Calculated properties

baddeleyite-type hafnium oxide, Ni_i center, charge 0, atom: Hf with 7 O at 2.05 to 2.32 Å and 1 Ni at 2.59 Å, 2.6 Å from the defect by r2SCAN meta-GGA -> Bader charge of Hf (ground state) 2.57 e, change in the Bader charge of Hf (from the perfect crystal) -0.09 e
silanol-terminated SiO2 (α-cristobalite, (101) face) with 4.9 single ≡Si–OH sites per nm², Hf atom (in C12H15Hf; bonded to H and 10 C, and to O of the surface) of the adsorbed product of the step O-Hf(MeCp)2(OMe)* → O-HfH(MeCp)2* + H2C=O (earlier: Hf(MeCp)2Me(OMe) binds at O-H and loses Me as CH4), coverage 0.61 per nm² by r²SCAN on r²SCAN+rVV10 geometries (remark: the product may have lower forms) -> Bader charge of Hf (ground state) 2.19 e, Bader charge of Hf (with the core hole, counting its charge) 2.09 e, adsorbate's gain of Bader electrons with the core hole (which overstates the charge transfer) 0.20
ordered Hf0.5Zr0.5O2 (Pc), N_O-Si_Hf, polar orthorhombic phase, Hf and Zr in alternate (001) planes, charge -1, on the O site with 2 Hf at 2.12 to 2.24 Å and 2 Zr at 2.15 to 2.26 Å by r2SCAN meta-GGA -> Bader charge of Hf (one atom 3.0 Å from the defect's centre) 2.63 e, Bader charge of O (mean over 2 atoms 3.2 Å from the defect's centre) -1.28 e, Bader charge of O (one atom 3.4 Å from the defect's centre) -1.34 e, Bader charge of Zr (one atom 3.6 Å from the defect's centre) 2.65 e, Bader charge of O (mean over 2 atoms 3.7 Å from the defect's centre) -1.33 e, Bader charge of Zr (one atom 4.4 Å from the defect's centre) 2.67 e
Si(100)-(2×1), with one OH and one H on each dimer, and every OH on the same side of the row, Hf atom (in Cl3Hf; bonded to 3 Cl, and to 2 O of the surface) of the adsorbed product of the step O-H* + HfCl4 → O-HfCl3* + HCl, coverage 0.85 per nm² by r²SCAN on r²SCAN+rVV10 geometries (remark: the product may have lower forms; less sure, as electrons probably drifted into a level that the hole pulls down) -> Bader charge of Hf (with the core hole, counting its charge) 2.45 e, adsorbate's gain of Bader electrons with the core hole (which overstates the charge transfer) 0.39
β-Si3N4 (0001) facet functionalized with NH2 at 6.0/nm² and NH at 6.0/nm², Hf atom (bonded to 4 I, and to N of the surface) of intact adsorbed HfI4, coverage 0.67 per nm² by r²SCAN on r²SCAN+rVV10 geometries (remark: less sure, as electrons probably drifted into a level that the hole pulls down) -> Bader charge of Hf (with the core hole, counting its charge) 1.85 e, adsorbate's gain of Bader electrons with the core hole (which overstates the charge transfer) 0.26